DFT results

crystal	space group	method	remark	E_form [eV per atom]
Cu2HgSiTe4	Pmn21, No. 31	SOGGA	-	-0.05
Cr7Ga3	C2/m	r2SCAN meta-GGA	doubtful	-0.01
Y2Pt3PdGa2	P3m1, No. 156	PET-OMAD-S (machine-learned potential)	-	-1.02
Fe3Pd2Ni	Imma, No. 74	PET-OMat-S (machine-learned potential)	-	-0.04
Pd3Cu7	C2/m	vdW-DF3-opt1	doubtful: it includes the strain energy of another functional's geometry	-0.10
NiCuH6	R-3, No. 148	RPA@r2SCAN	-	0.46
Ba3Bi2Se7	I4/mmm	MACE-MPA-0 (machine-learned potential)	-	-1.04
Na4HgP2	R-3m, No. 166	r2SCAN meta-GGA	-	-0.47
Sn3GeSi8	Cm	MS2	doubtful: it includes the strain energy of another functional's geometry	0.25
TiCoAl2	P4/mmm, No. 123	HSE06 hybrid DFT	doubtful: it includes the strain energy of another functional's geometry	-0.44
PbZn2O3	Immm, No. 71	DFT (PBEsol)	-	-1.22
TiVMoGa4	I-4m2, No. 119	DFT-LDA	doubtful: it includes the strain energy of another functional's geometry	-0.30
Ca4Rh2Au2CN	I4/mmm	r2SCAN+SOC	doubtful: it includes the strain energy of another functional's geometry	-0.68
TaCu3	Fm-3m	r2SCAN+SOC	-	0.11
GaAl3P2As2	C2	DFT (PBEsol)	-	-0.46
PbCd2SSe2	Imm2	r2SCAN meta-GGA	-	-0.64